Compound	Space group	Functional	Mean electronic dielectric constant ε<sub>∞</sub>	Directionally averaged long-wavelength refractive index	Birefringence n<sub>∥</sub> − n<sub>⊥</sub> relative to the optic axis
strontium indium sulfide	No. 97	EV93	4.955	2.226	0.265